{"formula": "α-cristobalite SiO2(101) at a hydroxyl coverage of 4.9 nm⁻² (one OH per silanol Si)", "case": "reaction O-SiH3* + H2Se → O-SiH2(SeH)* + H2 (co-reactant's ligand exchange; following O-H* + SiH3(NiPr2) → O-SiH3* + HNiPr2; the grafted Si is bonded to one O of the surface), A_cell = 1.63 nm²", "xc": "transition-state theory on HSE06-D3(BJ)//r2SCAN+rVV10 with a CCSD(T) cluster correction", "remark": "r2SCAN+rVV10 missed its lab check on barriers", "log10 of the gas-surface reaction rate per available site (s⁻¹) at a reactant partial pressure of 1 Torr and 100 °C": -19.8, "log10 of the gas-surface reaction rate per available site (s⁻¹) at a reactant partial pressure of 1 Torr and 200 °C": -15.4, "log10 of the gas-surface reaction rate per available site (s⁻¹) at a reactant partial pressure of 1 Torr and 300 °C": -12.5, "log10 of the gas-surface reaction rate per available site (s⁻¹) at a reactant partial pressure of 1 Torr and 400 °C": -10.4, "log10 k for the surface reaction of the adsorbed reactant (k in s⁻¹, 100 °C)": -15.7, "log10 k for the surface reaction of the adsorbed reactant (k in s⁻¹, 200 °C)": -10.1}
{"formula": "clean GaAs (110)", "case": "reaction Si2H6(g) → SiH3* + SiH3* (dissociative adsorption; SiH3 goes to the Ga atom and SiH3 to the As atom) at two top atoms that face each other across a trough (bare Ga and bare As), in-plane supercell area 1.35 nm²", "xc": "transition-state theory on ωB97M-V//r2SCAN+rVV10", "remark": "r2SCAN+rVV10 missed its lab check on barriers", "log10 of the rate in s⁻¹ per unoccupied site for gas-phase reactant at 1 Torr crossing the barrier at 400 °C": -6.8, "log10 of the rate in s⁻¹ per unoccupied site for gas-phase reactant at 1 Torr crossing the barrier at 550 °C": -5.2, "log10 of the rate in s⁻¹ per unoccupied site for gas-phase reactant at 1 Torr crossing the barrier at 700 °C": -4.2, "log10 k (s⁻¹) for barrier crossing from the adsorbed state, 400 °C": -0.6, "log10 k (s⁻¹) for barrier crossing from the adsorbed state, 550 °C": 1.7, "log10 k (s⁻¹) for barrier crossing from the adsorbed state, 700 °C": 3.3}
{"formula": "amorphous-state GaF3", "case": "ligand transfer F* + SiCl2(CH3)2 → Cl* + SiFCl(CH3)2, which hands Cl to a top Ga atom (originally bonded to 5 F), 1.39 nm² slab cell", "xc": "transition-state theory on r2SCAN+rVV10", "remark": "this method missed its lab check on barriers; one site of one small amorphous model", "base-10 logarithm of the forward rate per unoccupied site in s⁻¹, from the gas at 1 Torr, 150 °C": 3.2, "base-10 logarithm of the forward rate per unoccupied site in s⁻¹, from the gas at 1 Torr, 250 °C": 2.6, "base-10 logarithm of the forward rate per unoccupied site in s⁻¹, from the gas at 1 Torr, 350 °C": 2.3, "log10 k (k in s⁻¹) at 150 °C, starting from the adsorbed state": 8.3, "log10 k (k in s⁻¹) at 250 °C, starting from the adsorbed state": 9.1, "log10 k (k in s⁻¹) at 350 °C, starting from the adsorbed state": 9.6}
{"formula": "Si0.5Ge0.5(100)-(2×1), with one F on each dimer atom", "case": "etch step F2(g) → F (on a further Ge and a further Si) + F (on the site's neighbour Si), with the surface's Ge-Si parted (the first reaction of F2 near the Ge-Si back bond of (*Ge)(*Si)(*SiF)GeF), at a site with one Ge that starts bonded to F at 1.75, Si at 2.40, Si at 2.47 and Ge at 2.44 Å, 1.22 nm² cell", "xc": "transition-state theory on rev-vdW-DF2//r2SCAN+rVV10", "remark": "r2SCAN+rVV10 missed its lab check on barriers; another bond may react more easily; one random arrangement of the alloy; the saddle may be that of another motion", "log10 of the forward rate per vacant site (s⁻¹) from the gas at a reactant partial pressure of 1 Torr and 25 °C": 4.7, "log10 of the forward rate per vacant site (s⁻¹) from the gas at a reactant partial pressure of 1 Torr and 250 °C": 4.3, "log10 of the forward rate per vacant site (s⁻¹) from the gas at a reactant partial pressure of 1 Torr and 600 °C": 4.3}
{"formula": "fluorinated rutile TiO2(110) (5.2 terminal F/nm², 5.2 bridging F/nm²)", "case": "etch step *TiF + HF(g) → *TiF-F + H (on 1 O) (HF splitting its H-F bond), 1.15 nm² slab cell", "xc": "transition-state theory on HSE06-D3(BJ)//r2SCAN+rVV10", "remark": "not checked against measurements; sensitive to the slab's thickness; the surface is metastable, as it has a lower form", "base-10 logarithm of the forward rate per unoccupied site in s⁻¹, from the gas at 1 Torr, 25 °C": -16.6, "base-10 logarithm of the forward rate per unoccupied site in s⁻¹, from the gas at 1 Torr, 250 °C": -8.6, "base-10 logarithm of the forward rate per unoccupied site in s⁻¹, from the gas at 1 Torr, 600 °C": -4.2, "log10 k (k in s⁻¹) at 25 °C, starting from the adsorbed state": -10.5, "log10 k (k in s⁻¹) at 250 °C, starting from the adsorbed state": -1.1}
{"formula": "fluorinated α-Al2O3(0001), with 10.2 F per nm²", "case": "ligand transfer F* + SiCl4 → Cl* + SiFCl3, which hands Cl to a top Al atom (originally bonded to 2 O and 2 F; already with 1 Cl in place of as many F), 1.37 nm² cell", "xc": "transition-state theory on ωB97M-V//r2SCAN+rVV10", "remark": "r2SCAN+rVV10 missed its lab check on barriers; a lower path may exist; the products lie above the transition state; the starting surface has a lower form", "base-10 logarithm of the forward rate per unoccupied site in s⁻¹, from the gas at 1 Torr, 150 °C": -15.6, "base-10 logarithm of the forward rate per unoccupied site in s⁻¹, from the gas at 1 Torr, 250 °C": -12.4, "base-10 logarithm of the forward rate per unoccupied site in s⁻¹, from the gas at 1 Torr, 350 °C": -10.3, "log10 k (k in s⁻¹) at 150 °C, starting from the adsorbed state": -8.6, "log10 k (k in s⁻¹) at 250 °C, starting from the adsorbed state": -4.8, "log10 k (k in s⁻¹) at 350 °C, starting from the adsorbed state": -2.2}
{"formula": "Si(100)-(2×1), with one Br on each dimer atom", "case": "etch step (*Si)2(*SiBr)SiBr + H(g) → (*Si)(*SiBr)SiHBr + *Si• (H• breaking the Si-Si back bond), 1.18 nm² cell", "xc": "transition-state theory on rev-vdW-DF2//r2SCAN+rVV10", "remark": "r2SCAN+rVV10 missed its lab check on barriers; semilocal DFT tends to lower or remove radicals' barriers; the saddle may be that of another motion", "base-10 logarithm of the forward rate per unoccupied site in s⁻¹, from the gas at 1 Torr, 25 °C": 5.7, "base-10 logarithm of the forward rate per unoccupied site in s⁻¹, from the gas at 1 Torr, 250 °C": 5.5, "base-10 logarithm of the forward rate per unoccupied site in s⁻¹, from the gas at 1 Torr, 600 °C": 5.4}
{"formula": "bare InAs(111)B surface in its (2×2) phase", "case": "reaction Ga(CH3)3(g) → Ga(CH3)2* + CH3* (dissociative adsorption) at two atoms of one trimer (bare As and bare As), in-plane supercell area 1.92 nm²", "xc": "transition-state theory on HSE06-D3(BJ)//r2SCAN+rVV10", "remark": "r2SCAN+rVV10 missed its lab check on barriers", "log10 of the rate in s⁻¹ per unoccupied site for gas-phase reactant at 1 Torr crossing the barrier at 400 °C": -6.3, "log10 of the rate in s⁻¹ per unoccupied site for gas-phase reactant at 1 Torr crossing the barrier at 550 °C": -5.1, "log10 of the rate in s⁻¹ per unoccupied site for gas-phase reactant at 1 Torr crossing the barrier at 700 °C": -4.2, "log10 k (s⁻¹) for barrier crossing from the adsorbed state, 400 °C": 0.2, "log10 k (s⁻¹) for barrier crossing from the adsorbed state, 550 °C": 2.4, "log10 k (s⁻¹) for barrier crossing from the adsorbed state, 700 °C": 3.9}
{"formula": "alpha-AlF3(11-20)", "case": "ligand transfer F* + SiCl2(CH3)2 → Cl* + SiFCl(CH3)2, which hands Cl to a top Al atom (originally bonded to 5 F), 1.39 nm² slab cell", "xc": "transition-state theory on RPBE//r2SCAN+rVV10", "remark": "r2SCAN+rVV10 missed its lab check on barriers", "base-10 logarithm of the forward rate per unoccupied site in s⁻¹, from the gas at 1 Torr, 150 °C": -10.2, "base-10 logarithm of the forward rate per unoccupied site in s⁻¹, from the gas at 1 Torr, 250 °C": -8.4, "base-10 logarithm of the forward rate per unoccupied site in s⁻¹, from the gas at 1 Torr, 350 °C": -7.2}
{"formula": "otherwise H-covered diamond(001)-2×1", "case": "reaction C2H2(g) → C2H2* (addition to dangling bonds; one C atom bonds to the bare site) at a bare C atom, neighbouring C site occupied by H, cell area 1.01 nm²", "xc": "transition-state theory on rev-vdW-DF2//r2SCAN+rVV10", "remark": "r2SCAN+rVV10 missed its lab check on barriers", "log10 of the rate in s⁻¹ per unoccupied site for gas-phase reactant at 1 Torr crossing the barrier at 700 °C": 3.4, "log10 of the rate in s⁻¹ per unoccupied site for gas-phase reactant at 1 Torr crossing the barrier at 900 °C": 3.5, "log10 of the rate in s⁻¹ per unoccupied site for gas-phase reactant at 1 Torr crossing the barrier at 1100 °C": 3.5}
{"formula": "Ge(100)-(2×1), with one OH and one H on each dimer, and every OH on the same side of the row", "case": "reaction O-H* + SiH2Cl2 → O-SiH2Cl* + HCl (first ligand exchange), 1.28 nm² cell", "xc": "transition-state theory on ωB97M-V//r2SCAN+rVV10 with a CCSD(T) cluster correction", "remark": "r2SCAN+rVV10 missed its lab check on barriers", "log10 of the rate in s⁻¹ per unoccupied site for gas-phase reactant at 1 Torr crossing the barrier at 100 °C": 3.5, "log10 of the rate in s⁻¹ per unoccupied site for gas-phase reactant at 1 Torr crossing the barrier at 200 °C": 2.8, "log10 of the rate in s⁻¹ per unoccupied site for gas-phase reactant at 1 Torr crossing the barrier at 300 °C": 2.5, "log10 of the rate in s⁻¹ per unoccupied site for gas-phase reactant at 1 Torr crossing the barrier at 400 °C": 2.2, "log10 k (s⁻¹) for barrier crossing from the adsorbed state, 100 °C": 10.1, "log10 k (s⁻¹) for barrier crossing from the adsorbed state, 200 °C": 10.6}
{"formula": "β-Si3N4(0001) with 6.0 NH2 and 6.0 NH per nm²", "case": "reaction N-Zr(NH2)2(NMe2)* + NH3 → N-Zr(NH2)3* + HNMe2 (co-reactant's ligand exchange; following N-H* + Zr(NMe2)4 → N-Zr(NMe2)3* + HNMe2 and then N-Zr(NMe2)3* + NH3 → N-Zr(NH2)(NMe2)2* + HNMe2 and then N-Zr(NH2)(NMe2)2* + NH3 → N-Zr(NH2)2(NMe2)* + HNMe2; the grafted Zr is bonded to one N, one NH and one NH2 of the surface), 1.50 nm² cell", "xc": "transition-state theory on r2SCAN+rVV10", "remark": "this method missed its lab check on barriers; the products lie above the transition state", "log10 of the gas-surface reaction rate per available site (s⁻¹) at a reactant partial pressure of 1 Torr and 100 °C": 1.0, "log10 of the gas-surface reaction rate per available site (s⁻¹) at a reactant partial pressure of 1 Torr and 200 °C": 1.2, "log10 of the gas-surface reaction rate per available site (s⁻¹) at a reactant partial pressure of 1 Torr and 300 °C": 1.3, "log10 of the gas-surface reaction rate per available site (s⁻¹) at a reactant partial pressure of 1 Torr and 400 °C": 1.5, "log10 k for the surface reaction of the adsorbed reactant (k in s⁻¹, 100 °C)": 3.3, "log10 k for the surface reaction of the adsorbed reactant (k in s⁻¹, 200 °C)": 5.3}
{"formula": "hydrogen-covered germanium (001) 2×1 surface", "case": "reaction SiH2Cl2(g) + H* → SiH2Cl* + HCl(g) (exchange with a surface group; the molecule's Si atom gives one of its own H atoms to the leaving group, and takes the surface's) at a surface Sn atom next to Ge, in-plane supercell area 2.56 nm²", "xc": "transition-state theory on HSE06-D3(BJ)//r2SCAN+rVV10", "remark": "not checked against measurements", "log10 of the rate in s⁻¹ per unoccupied site for gas-phase reactant at 1 Torr crossing the barrier at 300 °C": -8.1, "log10 of the rate in s⁻¹ per unoccupied site for gas-phase reactant at 1 Torr crossing the barrier at 400 °C": -6.4, "log10 of the rate in s⁻¹ per unoccupied site for gas-phase reactant at 1 Torr crossing the barrier at 500 °C": -5.2, "log10 k (s⁻¹) for barrier crossing from the adsorbed state, 300 °C": -0.2, "log10 k (s⁻¹) for barrier crossing from the adsorbed state, 400 °C": 1.8, "log10 k (s⁻¹) for barrier crossing from the adsorbed state, 500 °C": 3.3}
{"formula": "a-HfO2 with 6.7 OH/nm²", "case": "reaction O-H* + ZnEt2 → O-ZnEt* + C2H6 (first ligand exchange), in-plane supercell area 1.19 nm²", "xc": "transition-state theory on RPBE//r2SCAN+rVV10", "remark": "r2SCAN+rVV10 missed its lab check on barriers; one patch of a glass that a learned potential made", "log10 of the rate in s⁻¹ per unoccupied site for gas-phase reactant at 1 Torr crossing the barrier at 100 °C": -10.7, "log10 of the rate in s⁻¹ per unoccupied site for gas-phase reactant at 1 Torr crossing the barrier at 200 °C": -8.5, "log10 of the rate in s⁻¹ per unoccupied site for gas-phase reactant at 1 Torr crossing the barrier at 300 °C": -7.0, "log10 of the rate in s⁻¹ per unoccupied site for gas-phase reactant at 1 Torr crossing the barrier at 400 °C": -6.0}
{"formula": "bare (110) surface of rutile GeO2", "case": "etch step Br2(g) → Br (on 1 Ge) + Br (on 1 O) (Br2 breaking its Br-Br bond), A_cell = 1.07 nm²", "xc": "transition-state theory on rev-vdW-DF2//r2SCAN+rVV10", "remark": "not checked against measurements; may be too low, as electrons may enter the slab's coarsely sampled conduction band; sensitive to the slab's thickness", "log10 of the forward rate per vacant site (s⁻¹) from the gas at a reactant partial pressure of 1 Torr and 250 °C": -2.4, "log10 of the forward rate per vacant site (s⁻¹) from the gas at a reactant partial pressure of 1 Torr and 600 °C": -0.7, "log₁₀ of the surface reaction rate constant k (s⁻¹) from the adsorbed state at 25 °C": -5.9, "log₁₀ of the surface reaction rate constant k (s⁻¹) from the adsorbed state at 250 °C": 1.8, "log₁₀ of the surface reaction rate constant k (s⁻¹) from the adsorbed state at 600 °C": 5.9}
{"formula": "4H-SiC(0001), with one OH on each top Si atom", "case": "reaction O-H* + TiCl4 → O-TiCl3* + HCl (first ligand exchange), 0.98 nm² cell", "xc": "transition-state theory on HSE06-D3(BJ)//r2SCAN+rVV10", "remark": "r2SCAN+rVV10 missed its lab check on barriers; a higher saddle may lie on the way; on the hexagonally stacked one of this polytype's two terraces", "log10 of the gas-surface reaction rate per available site (s⁻¹) at a reactant partial pressure of 1 Torr and 100 °C": -3.6, "log10 of the gas-surface reaction rate per available site (s⁻¹) at a reactant partial pressure of 1 Torr and 200 °C": -2.9, "log10 of the gas-surface reaction rate per available site (s⁻¹) at a reactant partial pressure of 1 Torr and 300 °C": -2.5, "log10 of the gas-surface reaction rate per available site (s⁻¹) at a reactant partial pressure of 1 Torr and 400 °C": -2.1, "log10 k for the surface reaction of the adsorbed reactant (k in s⁻¹, 100 °C)": 1.2, "log10 k for the surface reaction of the adsorbed reactant (k in s⁻¹, 200 °C)": 3.2}
{"formula": "clean θ-phase TaN(0001) surface with tantalum termination", "case": "etch step CHF3(g) → CF (on 3 Ta) + F (on 1 Ta) + F (on 3 Ta) + H (on 1 Ta), where that H hasn't left its own atom, but only leans on the surface (CHF3 breaking its C-F bond), 0.89 nm² slab cell", "xc": "transition-state theory on r2SCAN+rVV10", "remark": "not checked against measurements; a structure isn't fully relaxed; its electronic state is in doubt; the surface is metastable, as it has a lower form", "base-10 logarithm of the forward rate per unoccupied site in s⁻¹, from the gas at 1 Torr, 25 °C": -3.9, "base-10 logarithm of the forward rate per unoccupied site in s⁻¹, from the gas at 1 Torr, 250 °C": -1.0, "base-10 logarithm of the forward rate per unoccupied site in s⁻¹, from the gas at 1 Torr, 600 °C": 0.8}
{"formula": "unpassivated RuO2(110) surface", "case": "etch step CF4(g) → CF3 (on 1 Ru) + F (on 1 Ru), where the CF3 is held only through its F, with no bond from its C to the surface (CF4 breaking its C-F bond), 1.18 nm² slab cell", "xc": "transition-state theory on rev-vdW-DF2//r2SCAN+rVV10", "remark": "not checked against measurements; its electronic state is in doubt; r2SCAN+rVV10's magnetism here may be an artefact", "base-10 logarithm of the forward rate per unoccupied site in s⁻¹, from the gas at 1 Torr, 25 °C": -16.6, "base-10 logarithm of the forward rate per unoccupied site in s⁻¹, from the gas at 1 Torr, 250 °C": -8.4, "base-10 logarithm of the forward rate per unoccupied site in s⁻¹, from the gas at 1 Torr, 600 °C": -3.8, "log10 k (k in s⁻¹) at 25 °C, starting from the adsorbed state": -10.9, "log10 k (k in s⁻¹) at 250 °C, starting from the adsorbed state": -0.7, "log10 k (k in s⁻¹) at 600 °C, starting from the adsorbed state": 4.7}
{"formula": "bare TiN film surface, (100) orientation", "case": "reaction N2H4 → NHNH2* + H* (dissociative adsorption), in-plane supercell area 1.16 nm²", "xc": "transition-state theory on RPBE//r2SCAN+rVV10", "remark": "r2SCAN+rVV10 missed its lab check on barriers; its electronic state is in doubt", "log10 of the rate in s⁻¹ per unoccupied site for gas-phase reactant at 1 Torr crossing the barrier at 300 °C": -3.1, "log10 of the rate in s⁻¹ per unoccupied site for gas-phase reactant at 1 Torr crossing the barrier at 400 °C": -2.4, "log10 k (s⁻¹) for barrier crossing from the adsorbed state, 100 °C": 4.1, "log10 k (s⁻¹) for barrier crossing from the adsorbed state, 200 °C": 5.9, "log10 k (s⁻¹) for barrier crossing from the adsorbed state, 300 °C": 7.0, "log10 k (s⁻¹) for barrier crossing from the adsorbed state, 400 °C": 7.8}
{"formula": "bare (111)-oriented bixbyite In2O3 surface", "case": "etch step CCl4(g) → CCl3 (near the surface, with no covalent bond to it) + Cl (on 2 In), where the CCl3 is held as a cation (CCl4 breaking its C-Cl bond), A_cell = 1.78 nm²", "xc": "transition-state theory on r2SCAN+rVV10", "remark": "not checked against measurements", "log10 of the forward rate per vacant site (s⁻¹) from the gas at a reactant partial pressure of 1 Torr and 250 °C": 4.0, "log10 of the forward rate per vacant site (s⁻¹) from the gas at a reactant partial pressure of 1 Torr and 600 °C": 3.4, "log₁₀ of the surface reaction rate constant k (s⁻¹) from the adsorbed state at 25 °C": 2.4, "log₁₀ of the surface reaction rate constant k (s⁻¹) from the adsorbed state at 250 °C": 6.9, "log₁₀ of the surface reaction rate constant k (s⁻¹) from the adsorbed state at 600 °C": 9.4}
{"formula": "clean (111) surface of Ag", "case": "reaction W(CO)6 → W(CO)5* + CO* (dissociative adsorption), in-plane supercell area 1.15 nm²", "xc": "transition-state theory on r2SCAN+rVV10", "remark": "this method missed its lab check on barriers", "log10 of the rate in s⁻¹ per unoccupied site for gas-phase reactant at 1 Torr crossing the barrier at 100 °C": -5.3, "log10 of the rate in s⁻¹ per unoccupied site for gas-phase reactant at 1 Torr crossing the barrier at 200 °C": -4.1, "log10 of the rate in s⁻¹ per unoccupied site for gas-phase reactant at 1 Torr crossing the barrier at 300 °C": -3.3, "log10 of the rate in s⁻¹ per unoccupied site for gas-phase reactant at 1 Torr crossing the barrier at 400 °C": -2.7, "log10 k (s⁻¹) for barrier crossing from the adsorbed state, 100 °C": 1.0, "log10 k (s⁻¹) for barrier crossing from the adsorbed state, 200 °C": 3.4}
{"formula": "amorphous Si2N2O surface with 1.7 NH2/nm², 3.4 OH/nm² and 3.4 NH/nm²", "case": "etch step (*N)(*O)2Si(NH2) + HF(g) → (*N)(*O)2SiF + NH3(g) (HF replacing NH2, with a neighbouring group of the surface as the proton's relay), site: Si, initial bonds: O 1.63 Å, O 1.64 Å, N 1.71 Å, N 1.72 Å, bond broken: 1.71 Å, cell area: 1.18 nm²", "xc": "transition-state theory on RPBE//r2SCAN+rVV10", "remark": "r2SCAN+rVV10 missed its lab check on barriers; its edge-sharing tetrahedra may be unusually reactive; one patch of a glass that a learned potential made; one site of one small amorphous model; the surface is metastable, as it has a lower form", "log10 of the forward rate per vacant site (s⁻¹) from the gas at a reactant partial pressure of 1 Torr and 250 °C": -3.7, "log10 of the forward rate per vacant site (s⁻¹) from the gas at a reactant partial pressure of 1 Torr and 600 °C": -2.0, "log₁₀ of the surface reaction rate constant k (s⁻¹) from the adsorbed state at 25 °C": -5.9, "log₁₀ of the surface reaction rate constant k (s⁻¹) from the adsorbed state at 250 °C": 1.5, "log₁₀ of the surface reaction rate constant k (s⁻¹) from the adsorbed state at 600 °C": 5.4}
{"formula": "bare zinc-blende ZnS(110)", "case": "etch step CH3Cl(g) → CH3 (on 1 S) + Cl (on 1 Zn) (CH3Cl breaking its C-Cl bond), 1.22 nm² cell", "xc": "transition-state theory on r2SCAN+rVV10", "remark": "not checked against measurements", "base-10 logarithm of the forward rate per unoccupied site in s⁻¹, from the gas at 1 Torr, 25 °C": -5.5, "base-10 logarithm of the forward rate per unoccupied site in s⁻¹, from the gas at 1 Torr, 250 °C": -2.4, "base-10 logarithm of the forward rate per unoccupied site in s⁻¹, from the gas at 1 Torr, 600 °C": -0.5, "log10 k (k in s⁻¹) at 25 °C, starting from the adsorbed state": -4.2, "log10 k (k in s⁻¹) at 250 °C, starting from the adsorbed state": 2.7, "log10 k (k in s⁻¹) at 600 °C, starting from the adsorbed state": 6.5}
{"formula": "bare tetragonal SrTiO3(001), TiO2-ended", "case": "etch step PF3(g) → F (on 1 Ti) + PF2 (on 1 O and 1 Ti) (PF3 breaking its P-F bond), 1.21 nm² cell", "xc": "transition-state theory on rev-vdW-DF2//r2SCAN+rVV10", "remark": "not checked against measurements", "base-10 logarithm of the forward rate per unoccupied site in s⁻¹, from the gas at 1 Torr, 250 °C": 4.4, "base-10 logarithm of the forward rate per unoccupied site in s⁻¹, from the gas at 1 Torr, 600 °C": 3.1}
{"formula": "bare AlN(11-20)", "case": "reaction GaCl3(g) → GaCl2* + Cl* (dissociative adsorption; GaCl2 goes to the Al atom and Cl to the N atom) at two bonded surface atoms (bare Al and bare N), A_cell = 1.07 nm²", "xc": "transition-state theory on rev-vdW-DF2//r2SCAN+rVV10", "remark": "r2SCAN+rVV10 missed its lab check on barriers", "log10 of the gas-surface reaction rate per available site (s⁻¹) at a reactant partial pressure of 1 Torr and 1100 °C": 4.0, "log10 of the gas-surface reaction rate per available site (s⁻¹) at a reactant partial pressure of 1 Torr and 1350 °C": 3.8, "log10 of the gas-surface reaction rate per available site (s⁻¹) at a reactant partial pressure of 1 Torr and 1600 °C": 3.6, "log10 k for the surface reaction of the adsorbed reactant (k in s⁻¹, 1100 °C)": 4.7, "log10 k for the surface reaction of the adsorbed reactant (k in s⁻¹, 1350 °C)": 6.1, "log10 k for the surface reaction of the adsorbed reactant (k in s⁻¹, 1600 °C)": 7.2}
{"formula": "GaN (10-10) surface, otherwise clean", "case": "reaction SiH2Cl2(g) + NH2* → NH(SiH2Cl)* + HCl(g) (exchange with a surface group; the two bonds swap partners) at a surface Ga atom, neighbouring N site occupied by H, cell area 1.32 nm²", "xc": "transition-state theory on rev-vdW-DF2//r2SCAN+rVV10", "remark": "not checked against measurements; a barrierless path may exist; a lower path may exist; the products lie above the transition state", "log10 of the rate in s⁻¹ per unoccupied site for gas-phase reactant at 1 Torr crossing the barrier at 700 °C": 4.4, "log10 of the rate in s⁻¹ per unoccupied site for gas-phase reactant at 1 Torr crossing the barrier at 900 °C": 4.0, "log10 of the rate in s⁻¹ per unoccupied site for gas-phase reactant at 1 Torr crossing the barrier at 1100 °C": 3.8, "log10 k (s⁻¹) for barrier crossing starting from an intermediate, 700 °C": 7.0, "log10 k (s⁻¹) for barrier crossing starting from an intermediate, 900 °C": 8.3, "log10 k (s⁻¹) for barrier crossing starting from an intermediate, 1100 °C": 9.2}
{"formula": "bare AlAs(110)", "case": "reaction GeH4(g) → GeH3* + H* (dissociative adsorption; GeH3 goes to the Al atom and H to the As atom) at two bonded surface atoms (bare Al and bare As), A_cell = 1.36 nm²", "xc": "transition-state theory on HSE06-D3(BJ)//r2SCAN+rVV10", "remark": "r2SCAN+rVV10 missed its lab check on barriers", "log10 of the gas-surface reaction rate per available site (s⁻¹) at a reactant partial pressure of 1 Torr and 400 °C": -0.7, "log10 of the gas-surface reaction rate per available site (s⁻¹) at a reactant partial pressure of 1 Torr and 550 °C": 0.1, "log10 of the gas-surface reaction rate per available site (s⁻¹) at a reactant partial pressure of 1 Torr and 700 °C": 0.7, "log10 k for the surface reaction of the adsorbed reactant (k in s⁻¹, 400 °C)": 4.7, "log10 k for the surface reaction of the adsorbed reactant (k in s⁻¹, 550 °C)": 6.1, "log10 k for the surface reaction of the adsorbed reactant (k in s⁻¹, 700 °C)": 7.1}
{"formula": "bare NiO(100)", "case": "ligand transfer O* + CCl4 → O-CCl3* + Cl*, which hands Cl to a top Ni atom (originally bonded to 5 O), 1.38 nm² cell", "xc": "transition-state theory on r2SCAN+rVV10", "remark": "not checked against measurements; a spin crossing wasn't calculated; its electronic state is in doubt; other bonds change too", "base-10 logarithm of the forward rate per unoccupied site in s⁻¹, from the gas at 1 Torr, 150 °C": -1.7, "base-10 logarithm of the forward rate per unoccupied site in s⁻¹, from the gas at 1 Torr, 250 °C": -0.9, "base-10 logarithm of the forward rate per unoccupied site in s⁻¹, from the gas at 1 Torr, 350 °C": -0.3, "log10 k (k in s⁻¹) at 150 °C, starting from an intermediate": -2.0, "log10 k (k in s⁻¹) at 250 °C, starting from an intermediate": 1.0, "log10 k (k in s⁻¹) at 350 °C, starting from an intermediate": 3.0}
{"formula": "otherwise H-terminated InN(0001)", "case": "reaction Ga(CH3)3(g) + NH2* → NH(Ga(CH3)2)* + CH4(g) (exchange with a surface group; the two bonds swap partners) at a surface In atom, fractional H surface coverage 0.75, In-H at a neighbouring site, slab supercell with 1.30 nm² surface area per side", "xc": "transition-state theory on rev-vdW-DF2//r2SCAN+rVV10", "remark": "not checked against measurements; other bonds change too; the surface rearranged as it relaxed", "log10 of the rate in s⁻¹ per unoccupied site for gas-phase reactant at 1 Torr crossing the barrier at 400 °C": -4.1, "log10 of the rate in s⁻¹ per unoccupied site for gas-phase reactant at 1 Torr crossing the barrier at 550 °C": -3.3, "log10 of the rate in s⁻¹ per unoccupied site for gas-phase reactant at 1 Torr crossing the barrier at 700 °C": -2.7}
{"formula": "F-terminated wurtzite ZnO(10-10) with 11.9 F/nm²", "case": "ligand transfer F* + CF3COOH → CF3COO* + HF, which hands CF3COO to a top Zn atom (originally bonded to 4 F and 1 O), 1.34 nm² slab cell", "xc": "transition-state theory on r2SCAN+rVV10", "remark": "this method missed its lab check on barriers; a lower path may exist; the barrier may be largely the molecule's release from another site; the products lie above the transition state; the saddle may be that of another motion; the surface is metastable, as it has a lower form", "base-10 logarithm of the forward rate per unoccupied site in s⁻¹, from the gas at 1 Torr, 250 °C": 3.9, "base-10 logarithm of the forward rate per unoccupied site in s⁻¹, from the gas at 1 Torr, 350 °C": 3.3, "log10 k (k in s⁻¹) at 150 °C, starting from the adsorbed state": 5.7, "log10 k (k in s⁻¹) at 250 °C, starting from the adsorbed state": 7.0, "log10 k (k in s⁻¹) at 350 °C, starting from the adsorbed state": 7.9}
{"formula": "clean GaSb (110)", "case": "reaction H2S(g) → SH* + H* (dissociative adsorption; SH goes to the Ga atom and H to the Sb atom) at two bonded surface atoms (bare Ga and bare Sb), in-plane supercell area 1.58 nm²", "xc": "transition-state theory on rev-vdW-DF2//r2SCAN+rVV10", "remark": "r2SCAN+rVV10 missed its lab check on barriers", "log10 of the rate in s⁻¹ per unoccupied site for gas-phase reactant at 1 Torr crossing the barrier at 400 °C": -0.5, "log10 of the rate in s⁻¹ per unoccupied site for gas-phase reactant at 1 Torr crossing the barrier at 550 °C": 0.1, "log10 of the rate in s⁻¹ per unoccupied site for gas-phase reactant at 1 Torr crossing the barrier at 700 °C": 0.5, "log10 k (s⁻¹) for barrier crossing from the adsorbed state, 400 °C": 5.6, "log10 k (s⁻¹) for barrier crossing from the adsorbed state, 550 °C": 7.0, "log10 k (s⁻¹) for barrier crossing from the adsorbed state, 700 °C": 7.9}